Calculations on Mg5PbNb2Ir8 (space group Cmmm) (middle pair) with r2SCAN+SOC (remark: doubtful: it includes the strain energy of another functional's geometry) yield a pairwise interaction energy ΔE_int (positive = repulsive) of 0.541 eV.
With HSE06+D3(BJ), we obtain for In3Ga21Te10Br2S12 (space group P3) (far pair) (remark: doubtful: it includes the strain energy of another functional's geometry) a pairwise interaction energy ΔE_int (positive = repulsive) of 0.101 eV.
Calculations on Bi6O3GeS5 (space group Cm) (close pair) with r2SCANh (remark: doubtful: it includes the strain energy of another functional's geometry) yield a pairwise interaction energy ΔE_int (positive = repulsive) of -1.235 eV.
Calculations on Mg4Al7Ge (space group C2) (close pair) with r2SCAN (remark: doubtful) yield a pairwise interaction energy ΔE_int (positive = repulsive) of 0.016 eV.
Calculations on In3Ga6As8Te (space group Cm) (close pair) with CHGNet 0.3.0+D3(BJ) (machine-learned potential) yield a pairwise interaction energy ΔE_int (positive = repulsive) of 0.060 eV.
With PET-OMat-S (machine-learned potential), we obtain for Na9Li6Mg (space group R3m) (close pair) (remark: doubtful: the cells may differ in a second way, such as a distortion that only some of them made, so their differences needn't come from the stated change) a pairwise interaction energy ΔE_int (positive = repulsive) of -0.242 eV.
With PBEsol, we obtain for BeAl6P2As5 (space group C2) (close pair) (remark: doubtful: the cell, or its vacuum, may be too small for this result) a pairwise interaction energy ΔE_int (positive = repulsive) of 0.064 eV.
With r2SCAN+SOC, we obtain for Ba7ZrCa4Au4 (space group Fmm2) (close pair) (remark: doubtful: it includes the strain energy of another functional's geometry) a pairwise interaction energy ΔE_int (positive = repulsive) of -0.198 eV.
With PBEsol, we obtain for Ir8Al7Co (space group Cmmm) (middle pair) (remark: doubtful) a pairwise interaction energy ΔE_int (positive = repulsive) of 0.127 eV.
With HSE06, we obtain for Cd9Al2Zn13O24 (space group P3) (far pair) (remark: doubtful: it includes the strain energy of another functional's geometry) a pairwise interaction energy ΔE_int (positive = repulsive) of 0.981 eV.
With AM05, we obtain for Ca3Zr3Te3S2O16 (space group P1) (close pair) (remark: doubtful: it includes the strain energy of another functional's geometry) a pairwise interaction energy ΔE_int (positive = repulsive) of 0.221 eV.
Calculations on Rh9BiP5 (space group P2) (far pair) with HISS (remark: doubtful: it includes the strain energy of another functional's geometry) yield a pairwise interaction energy ΔE_int (positive = repulsive) of 0.303 eV.
With r2SCAN+rVV10, we obtain for Co2S25 (space group P1) (close pair) (remark: doubtful: it includes the strain energy of another functional's geometry) a pairwise interaction energy ΔE_int (positive = repulsive) of -1.362 eV.
Calculations on Mg7Sc7P2Se12 (space group P1) (middle pair) with MACE-MPA-0 (machine-learned potential) yield a pairwise interaction energy ΔE_int (positive = repulsive) of 0.131 eV.
Calculations on Sc2PdPt8Bi (space group I4/mmm) (middle pair) with r2SCAN+SOC (remark: doubtful: it includes the strain energy of another functional's geometry) yield a pairwise interaction energy ΔE_int (positive = repulsive) of 0.005 eV.
Calculations on Zr2Co12GaSi6 (space group P1) (middle pair) with r2SCAN+SOC (remark: doubtful: it includes the strain energy of another functional's geometry) yield a pairwise interaction energy ΔE_int (positive = repulsive) of 0.748 eV.
Calculations on Ni8PtSi3 (space group P-1) (middle pair) with PBEsol (remark: doubtful: the cells may differ in a second way, such as a distortion that only some of them made, so their differences needn't come from the stated change) yield a pairwise interaction energy ΔE_int (positive = repulsive) of -0.344 eV.
Calculations on Ba3Ti3PO8 (space group P1) (middle pair) with CHGNet 0.3.0 (machine-learned potential) yield a pairwise interaction energy ΔE_int (positive = repulsive) of -3.042 eV.
With PBEsol, we obtain for Sr3Ca15Bi2Te16 (space group P1) (close pair) (remark: doubtful) a pairwise interaction energy ΔE_int (positive = repulsive) of -0.652 eV.
Calculations on Na2H6N4C4O5F (space group Cm) (middle pair) with LDA (remark: doubtful: it includes the strain energy of another functional's geometry) yield a pairwise interaction energy ΔE_int (positive = repulsive) of -0.771 eV.
With PBEsol, we obtain for Ir4Rh2Co2Al7Ga (space group R-3m) (far pair) (remark: doubtful: the cell, or its vacuum, may be too small for this result) a pairwise interaction energy ΔE_int (positive = repulsive) of 0.007 eV.
With HSEsol, we obtain for Fe7PdB4 (space group Immm) (close pair) (remark: doubtful: it includes the strain energy of another functional's geometry) a pairwise interaction energy ΔE_int (positive = repulsive) of 0.127 eV.
With HSE06, we obtain for Ir8SiO15 (space group P1) (middle pair) (remark: doubtful: it includes the strain energy of another functional's geometry) a pairwise interaction energy ΔE_int (positive = repulsive) of -0.523 eV.
Calculations on Mg2Ag4Ga2OF13 (space group P1) (close pair) with r2SCAN+rVV10 (remark: doubtful: the reference from which the result counts may be unsound) yield a pairwise interaction energy ΔE_int (positive = repulsive) of 0.314 eV.
Calculations on Pt9Ge5As (space group Cmcm) (far pair) with HSE06 (remark: doubtful: it includes the strain energy of another functional's geometry) yield a pairwise interaction energy ΔE_int (positive = repulsive) of 0.011 eV.
Calculations on Ti2TaNbAl10Hg2 (space group Pmm2) (close pair) with HISS+SOC (remark: doubtful: it includes the strain energy of another functional's geometry) yield a pairwise interaction energy ΔE_int (positive = repulsive) of -0.846 eV.
Calculations on Fe4RuSi7 (space group Amm2) (far pair) with LDA (remark: doubtful: it includes the strain energy of another functional's geometry) yield a pairwise interaction energy ΔE_int (positive = repulsive) of 0.302 eV.
With PBEsol, we obtain for Cd9SnSe8 (space group R3m) (far pair) (remark: doubtful) a pairwise interaction energy ΔE_int (positive = repulsive) of -0.235 eV.
With SevenNet-l3i5 (machine-learned potential), we obtain for Sr2Cu7AgAs4 (space group Pm) (middle pair) a pairwise interaction energy ΔE_int (positive = repulsive) of -0.072 eV.
Calculations on MgAg5Bi2Se8 (space group P1) (close pair) with HSE06 (remark: doubtful: it includes the strain energy of another functional's geometry) yield a pairwise interaction energy ΔE_int (positive = repulsive) of -0.069 eV.
With r2SCAN, we obtain for Ir13AuRh2 (space group C2) (far pair) (remark: doubtful) a pairwise interaction energy ΔE_int (positive = repulsive) of 0.056 eV.
With LDA, we obtain for Cd2Sn4Zn2O7N (space group P1) (far pair) (remark: doubtful: it includes the strain energy of another functional's geometry) a pairwise interaction energy ΔE_int (positive = repulsive) of -0.397 eV.